* Mo2TiSi2C5 in P3m1: DFT (r2SCAN) theoretical bandgap 0.00 eV
* CrZn12 in Im-3: DFT (r2SCAN) (remark: not the ground state) magnetic moment 0.27 μ_B/atom
* Cu2HgPbS4 in I-42m: DFT (PBEsol) mean atomic volume 21.8 Å³ per atom
* Ti4GaAlN2 (titanium gallium aluminum nitride) in P-6m2: optPBE-vdW heat of formation -1.25 eV/atom
* CdZn4Se5 (cadmium zinc selenide) in I-4m2: MS2 hole conductivity effective mass (directional harmonic mean) 0.269 m₀
* aluminum phosphate (AlPO4) in P21: DFT (PBEsol) relative energy vs. the P6422 polymorph -7.63 meV atom⁻¹
* Ni4In3Sn2Sb (nickel indium tin antimonide) in P3m1, (0001) biaxial strain, ε = -2.4%: CHGNet 0.3.0 (machine-learned potential) mean atomic volume 19.0 Å³ per atom
* intermetallic Ni4Cu5Ru3 in P3m1: DFT (r2SCAN) magnetic moment 0.61 μ_B/atom
* intermetallic Co5Hg in Cmmm: DFT (r2SCAN) heat of formation 0.23 eV/atom
* TiVGe2 (titanium vanadium germanide) in Pmm2: PET-OMAD-S (machine-learned potential) Hill-averaged shear modulus GH 57.02 GPa, modulus of elasticity (Hill average) 151.0 GPa, isotropic Poisson ratio (VRH) 0.324, polycrystalline longitudinal sound velocity 5.650 km s⁻¹, polycrystalline transverse sound velocity 2.880 km s⁻¹, Debye characteristic temperature from elastic data 391.9 K
* Cu2MnHfS4 (copper manganese hafnium sulfide) in Fmm2: SevenNet-0+D3(BJ) (machine-learned potential) mean atomic volume 19.4 Å³ per atom
* intermetallic FeRu4In5 in P4/mmm: SevenNet-l3i5 (machine-learned potential) Hill-averaged shear modulus GH 31.20 GPa, modulus of elasticity (Hill average) 87.70 GPa, elastic stiffness coefficient c11 181.6 GPa, elastic stiffness coefficient c12 134.1 GPa, elastic stiffness coefficient c13 141.9 GPa, elastic stiffness coefficient c33 191.4 GPa